First-principles data

HSE12 gives the (001) surface of NbPtSi (Pnma) (14.7 Å film) a calculated band gap of 0.0 eV.

HSE06 gives O substituting for P (next to 3 Al and 1 In) in InAl3P2As2 (Cm) (1 in 8) a lattice constant a of 13.13 Å, a lattice constant b of 3.951 Å, a lattice constant c of 7.001 Å and a change in volume per atom of -2.643 %.

MVS predicts that the (110) face of Au1 Cu1 Hf1 Zn1 (F-43m, no. 216) (8.9-Å-thick slab) has a density of states within about 0.2 eV of the Fermi level of 0.511 states/eV per atom.

PBEsol gives the point defect Sn_Bi in Bi1 Ge1 Se2 Y4 (P2/m, no. 10) (1-in-4 replacement) a substitution energy of 0.3 eV.